[LC-ωPBE-D3(BJ)/SMD//B3LYP-D4] Ge-Ge bond cleavage in Ge(OH)3-GeH3 (a cluster model of germanium) by OH⁻ in aqueous solution, 1 M etchant, 3 more waters treated explicitly, associative channel (remark: this method missed its lab check; the change with temperature is unreliable; ωB97M-V's barriers for Ge and SiGe are far above those from measured etch rates): base-10 logarithm of the per-bond Eyring rate in s⁻¹ at 80 °C and an etchant concentration of 1 mol L⁻¹ = -1.9
[r2SCAN+rVV10//rev-vdW-DF2] reaction TiCp(NH)Cl2* → Ti(HCl)CpNCl* on N/Ti-terminated TiN(100) (remark: this method puts whole depositions too far uphill): energy change of the surface reaction, each species adsorbed on its own = 2.80 eV